Calculated properties

CaCd3F8 (space group Pm-3m) | PET-OMat-S (machine-learned potential) | alloy formation enthalpy from the Fm-3m parent compounds CaF2 and CdF2: 0.675 meV per atom